Simulation summary

- IrSe₂F (C2/m): DFT (r2SCAN) mean Bader charge (Ir) 0.62 e, mean Bader charge (Se) 0.03 e, mean Bader charge (F) -0.68 e
- strontium lead hafnium oxide Sr₂PbHfO₆ (P2₁/c): DFT (r2SCAN) mean Bader charge (Sr) 1.63 e, mean Bader charge (Pb) 2.15 e, mean Bader charge (Hf) 2.68 e, mean Bader charge (O) -1.35 e
- elpasolite ScNaRb₂F₆: DFT (r2SCAN) mean Bader charge (Rb) 0.91 e, mean Bader charge (Na) 0.90 e, mean Bader charge (Sc) 2.22 e, mean Bader charge (F) -0.82 e
- SiCl₃F (Pnma): r2SCAN+rVV10 mean Bader charge (Si) 3.12 e, mean Bader charge (Cl) -0.75 e, mean Bader charge (F) -0.87 e
- ordered BaPd₂Sb₀.₅As₁.₅ (P4̄m2): DFT (r2SCAN) mean Bader charge (Ba) 1.30 e, mean Bader charge (Pd) -0.39 e, mean Bader charge (Sb) 0.12 e, mean Bader charge (As) -0.39 e
- Sc₄GeC₂Sb (P6̄m2): DFT (r2SCAN) mean Bader charge (Sc) 1.66 e, mean Bader charge (Ge) -1.23 e, mean Bader charge (C) -2.22 e, mean Bader charge (Sb) -0.98 e
- Y4SiBr6 (Pbam): r2SCAN+rVV10 mean Bader charge (Y) 1.77 e, mean Bader charge (Si) -2.41 e, mean Bader charge (Br) -0.78 e
- Pd-Au-Sn compound Pd₆AuSn (P4/mmm): DFT (r2SCAN) mean Bader charge (Pd) -0.12 e, mean Bader charge (Au) -0.19 e, mean Bader charge (Sn) 0.91 e
- silver vanadium sulfide AgV₂S₄ (P3m1): r2SCAN+rVV10 mean Bader charge (Ag) 0.39 e, mean Bader charge (V) 1.47 e, mean Bader charge (S) -0.83 e
- Y-Fe-Ga compound YFe₆Ga₆ (Immm): DFT (r2SCAN) mean Bader charge (Y) 1.61 e, mean Bader charge (Fe) -0.10 e, mean Bader charge (Ga) -0.17 e
- potassium calcium beryllium chloride KCaBeCl₅ (C2/c): r2SCAN+rVV10 mean Bader charge (K) 0.88 e, mean Bader charge (Ca) 1.60 e, mean Bader charge (Be) 1.73 e, mean Bader charge (Cl) -0.84 e
- scandium rhodium germanide Sc₄Rh₇Ge₆ (Im3̄m): DFT (r2SCAN) mean Bader charge (Sc) 1.67 e, mean Bader charge (Rh) -0.80 e, mean Bader charge (Ge) -0.18 e
- YAuOSe (P21): DFT (r2SCAN) mean Bader charge (Y) 2.15 e, mean Bader charge (Au) -0.09 e, mean Bader charge (O) -1.44 e, mean Bader charge (Se) -0.63 e
- rhodium palladium boride Rh₂PdB₂ (Cc): DFT (r2SCAN) mean Bader charge (Rh) -0.12 e, mean Bader charge (Pd) -0.07 e, mean Bader charge (B) 0.16 e
- Ba-Au compound Ba₂Au (C2/m): r2SCAN+rVV10 mean Bader charge (Ba) 0.79 e, mean Bader charge (Au) -1.59 e
- La₄Si₂Sb (I4̄2d): DFT (r2SCAN) mean Bader charge (La) 1.37 e, mean Bader charge (Si) -1.90 e, mean Bader charge (Sb) -1.68 e
- ThTl₂I₄Cl₂ (C2/m): r2SCAN+rVV10 mean Bader charge (Tl) 0.70 e, mean Bader charge (Th) 2.37 e, mean Bader charge (I) -0.59 e, mean Bader charge (Cl) -0.70 e
- Eu-Pt-Sn compound EuPtSn (Pnma): DFT (r2SCAN) mean Bader charge (Eu) 1.35 e, mean Bader charge (Pt) -1.51 e, mean Bader charge (Sn) 0.16 e
- Sc-Rh-Ga compound ScRhGa₃ (Pm3̄m): DFT (r2SCAN) mean Bader charge (Sc) 1.49 e, mean Bader charge (Rh) -1.14 e, mean Bader charge (Ga) -0.12 e
- Mg-Ag-Ga compound MgAg₂Ga₄ (Imm2): DFT (r2SCAN) mean Bader charge (Mg) 1.55 e, mean Bader charge (Ag) -0.37 e, mean Bader charge (Ga) -0.20 e
- Sr-Mg-Rh compound Sr₂MgRh (R3m): r2SCAN+rVV10 mean Bader charge (Sr) 0.99 e, mean Bader charge (Mg) 1.07 e, mean Bader charge (Rh) -3.04 e
- cesium rubidium molybdenum oxide CsRbMoO₄ (P2₁/m): DFT (r2SCAN) mean Bader charge (Cs) 0.90 e, mean Bader charge (Rb) 0.87 e, mean Bader charge (Mo) 2.63 e, mean Bader charge (O) -1.10 e
- La-Mg-Ni compound LaMg₄Ni₂ (Cmmm): DFT (r2SCAN) mean Bader charge (La) 1.40 e, mean Bader charge (Mg) 0.94 e, mean Bader charge (Ni) -2.58 e
- sodium cadmium uranium oxide Na₄CdUO₆ (C2/m): DFT (r2SCAN) mean Bader charge (Na) 0.87 e, mean Bader charge (Cd) 1.24 e, mean Bader charge (U) 2.89 e, mean Bader charge (O) -1.27 e
- strontium silver oxide Sr₃AgO₄ (P4/mmm): DFT (r2SCAN) mean Bader charge (Ag) 0.75 e, mean Bader charge (Sr) 1.54 e, mean Bader charge (O) -1.34 e
- CaRhZnSi2 (I-4m2): DFT (r2SCAN) mean Bader charge (Ca) 1.39 e, mean Bader charge (Rh) -1.02 e, mean Bader charge (Zn) 0.12 e, mean Bader charge (Si) -0.25 e
- InICl₂ (C2/m): r2SCAN+rVV10 mean Bader charge (In) 1.56 e, mean Bader charge (I) -0.35 e, mean Bader charge (Cl) -0.61 e
- Zr-Cr-Mn compound ZrCrMn (Pm): DFT (r2SCAN) mean Bader charge (Zr) 1.17 e, mean Bader charge (Cr) -0.48 e, mean Bader charge (Mn) -0.69 e
- gadolinium scandium gallium oxide Gd₂Sc₂Ga₂O (I4/mmm): DFT (r2SCAN) mean Bader charge (Gd) 1.40 e, mean Bader charge (Sc) 1.48 e, mean Bader charge (Ga) -2.13 e, mean Bader charge (O) -1.51 e
- Sc2MnAl (P4/mmm): DFT (r2SCAN) mean Bader charge (Sc) 1.31 e, mean Bader charge (Mn) -1.29 e, mean Bader charge (Al) -1.33 e
- CsBa2Ni2H11 (I4/mmm): DFT (r2SCAN) mean Bader charge (Cs) 0.80 e, mean Bader charge (Ba) 1.46 e, mean Bader charge (Ni) 0.38 e, mean Bader charge (H) -0.41 e
- GdCCl (C2/m): r2SCAN+rVV10 mean Bader charge (Gd) 1.84 e, mean Bader charge (C) -1.09 e, mean Bader charge (Cl) -0.75 e